Cu₃Ga₄Zr₂ [Cmce]; r2SCAN; interband ε_2 at 3 eV: 15; interband ε_2 at 5 eV: 12
ordered LaIn₁.₅Ga₀.₅ [Pmm2]; r2SCAN; In 5p electron count per atom (filled states): 2.2; centroid of the occupied In 5p PDOS (E_F = 0): -2.19 eV; Ga 4s electron count per atom (filled states): 1.0; centroid of the occupied Ga 4s PDOS (E_F = 0): -6.64 eV; Ga 4p electron count per atom (filled states): 2.3; centroid of the occupied Ga 4p PDOS (E_F = 0): -2.18 eV
HfIrNiZn [I-4m2]; r2SCAN; width of the hyperbolic region: 0.00 eV; avg. Im ε_inter for λ from 800 to 2500 nm: 29
Al₂NaO₁₂P₃Rb₂ [P2₁/c]; r2SCAN; energy spacing of the two uppermost valence bands: 0.00 eV
Ag₂CuLa₂ [Amm2]; r2SCAN; density of states at the Fermi energy: 0.64 per eV per atom
AlGa₈Zn₆ [P-31m]; r2SCAN; absorption cross section per particle volume (C_abs/V) for a small sphere immersed in water, 400 to 700 nm: 4.9 μm²/μm³; absorption cross section per particle volume (C_abs/V) for a small sphere immersed in water, 700 to 1350 nm: 1.4 μm²/μm³
Mg3Ag4Al [R-3m]; r2SCAN; mean Bader basin volume V_Bader of Mg: 6.1 Å3; mean Bader basin volume V_Bader of Ag: 26.9 Å3; mean Bader basin volume V_Bader of Al: 13.4 Å3
C17H15NO2 [P-1]; r2SCAN+rVV10; average QTAIM charge of C: 0.16 e; average QTAIM charge of H: 0.06 e; average QTAIM charge of O: -1.21 e; average QTAIM charge of N: -1.30 e
Pd5AgBi2 [I4/mmm]; r2SCAN; Bi 6p electron count per atom (filled states): 3.0; centroid of the occupied Bi 6p PDOS (E_F = 0): -4.02 eV
AgCaF₃ [Pnma]; r2SCAN; EFG tensor eigenvalue V_zz for Ag: -4.46 ×10²¹ V/m²; quadrupole asymmetry parameter for silver: 0.27; EFG tensor eigenvalue V_zz for Ca: 1.28 ×10²¹ V/m²; quadrupole asymmetry parameter for calcium: 0.05; magnitude of e²qQ/h at the Ca site: 1.27 MHz; highest-frequency Ca NQR line: 0.271 MHz
La₂O₉Si₃ [P6₃/m]; r2SCAN; CBM effective mass: 4.00 m_0
CCo₂FeZn [C2/m]; r2SCAN; Fe 3d electron count per atom (filled states): 6.7; centroid of the occupied Fe 3d PDOS (E_F = 0): -2.86 eV; Co 3d electron count per atom (filled states): 7.7; centroid of the occupied Co 3d PDOS (E_F = 0): -2.57 eV; Zn 3d electron count per atom (filled states): 10; centroid of the occupied Zn 3d PDOS (E_F = 0): -7.30 eV